crystal	space group	method	HSE06-calculated refractive-index anisotropy Δn	refractive index from the HSE06 hybrid functional
CrN2	P63/mmc	HSE06, on the structure from r²SCAN, of the electrons alone, at long wavelengths	0.809	5.000